Computed values

Calculations on AuF3 (R-3c, no. 167) with HSE06 yield a calculated least direct gap of 2.28 eV and a calculated band gap with spin-orbit coupling of 1.50 eV.
With HSE06, we obtain for InMgBr3 (Pnma, no. 62) a calculated least direct gap of 2.88 eV and a calculated band gap with spin-orbit coupling of 2.41 eV.
With HSE06, we obtain for Mg5ScS6 (C2/m) a calculated least direct gap of 0.95 eV.
With HSE06, we obtain for SnNiO3 (R3c, no. 161) a calculated least direct gap of 3.03 eV and a calculated band gap with spin-orbit coupling of 2.93 eV.
Calculations on CrCoCu2O4 (P-3m1, no. 164) with HSE06 yield a calculated least direct gap of 2.61 eV.
With HSE06, we obtain for NaEuW2O8 (I-4) a calculated least direct gap of 3.11 eV.
With HSE06, we obtain for MnTiF6 (Fm-3m) a calculated least direct gap of 4.02 eV.
Calculations on AlInMgS4 (I-4, no. 82) with HSE06 yield a calculated least direct gap of 3.71 eV and a calculated band gap with spin-orbit coupling of 3.57 eV.
With HSE06, we obtain for SnBaGe (P3m1, no. 156) a calculated least direct gap of 0.13 eV and a calculated band gap with spin-orbit coupling of 0.00 eV.
With HSE06, we obtain for Co2NaF5 (Cmcm, no. 63) a calculated least direct gap of 5.05 eV.
With HSE06, we obtain for LiVP2O7 (P21) a calculated least direct gap of 3.37 eV.
With r2SCAN+rVV10, we obtain for C20H11Cl2F3N4 (P-1, no. 2) a calculated least direct gap of 2.14 eV.
With HSE06, we obtain for NiRbAsF6 (P3, no. 143) a calculated least direct gap of 5.55 eV.
With GW (G0W0@r2SCAN), we obtain for SnCoF6 (R-3, no. 148) a calculated least direct gap of 5.52 eV, a calculated band gap with spin-orbit coupling of 5.50 eV, a quasiparticle weight at valence top of 0.74 and a quasiparticle weight at conduction bottom of 0.82.
With HSE06, we obtain for Hg2CdO2(SO4) (P-1) a calculated least direct gap of 3.25 eV, a calculated band gap with spin-orbit coupling of 3.11 eV and a calculated least direct gap with spin-orbit coupling of 3.25 eV.
With r2SCAN+rVV10, we obtain for beta-Nb3Cl8 (R-3m, no. 166) a calculated least direct gap of 0.67 eV.
With HSE06, we obtain for Cs2Li2PaTe4 (C2/m) a calculated least direct gap of 2.19 eV.
With HSE06, we obtain for FeCu2SbO6 (P1, no. 1) a calculated least direct gap of 3.13 eV and a calculated band gap with spin-orbit coupling of 3.01 eV.
Calculations on C11H12ClF3N2O2RuS (P-1, no. 2) with HSE06 yield a calculated least direct gap of 4.13 eV and a calculated band gap with spin-orbit coupling of 4.06 eV.
Calculations on C10H9BrO2 (P-1, no. 2) with r2SCAN+rVV10 yield a calculated least direct gap of 2.18 eV.
Calculations on SrGdCuTe2Se (Cmcm) with HSE06 yield a calculated least direct gap of 1.65 eV and a calculated band gap with spin-orbit coupling of 1.06 eV.
With HSE06, we obtain for CrPHS (R3m, no. 160) a calculated least direct gap of 1.20 eV and a calculated band gap with spin-orbit coupling of 1.19 eV.
Calculations on CaSr3Br8 (R-3m, no. 166) with HSE06 yield a calculated least direct gap of 5.47 eV and a calculated band gap with spin-orbit coupling of 5.40 eV.
Calculations on V2Na5N5 (C2/m, no. 12) with r²SCAN yield a calculated least direct gap of 2.12 eV.
With HSE06, we obtain for CdLiFrS2 (I-4m2, no. 119) a calculated least direct gap of 3.00 eV, a calculated band gap with spin-orbit coupling of 2.94 eV and a calculated least direct gap with spin-orbit coupling of 2.94 eV.
With HSE06, we obtain for CaTi2O9P2 (Pnma, no. 62) a calculated least direct gap of 2.26 eV.
Calculations on C16H28O2S2Si4 (P-1, no. 2) with HSE06 yield a calculated least direct gap of 4.76 eV and a calculated band gap with spin-orbit coupling of 4.76 eV.
With HSE06, we obtain for VLiCs2S4 (Fddd, no. 70) a calculated least direct gap of 2.62 eV and a calculated band gap with spin-orbit coupling of 2.62 eV.
Calculations on C18H16ClN3O2 (P-1, no. 2) with HSE06 yield a calculated least direct gap of 3.93 eV and a calculated band gap with spin-orbit coupling of 3.87 eV.
Calculations on AuYSrS3 (Cmcm, no. 63) with r²SCAN yield a calculated least direct gap of 2.02 eV and a calculated band gap with spin-orbit coupling of 1.96 eV.
With HSE06, we obtain for Ba5B3O9Cl (C2221, no. 20) a calculated least direct gap of 5.46 eV and a calculated band gap with spin-orbit coupling of 5.36 eV.
With HSE06, we obtain for CaAgLiBr4 (Imma, no. 74) a calculated least direct gap of 4.30 eV and a calculated band gap with spin-orbit coupling of 4.24 eV.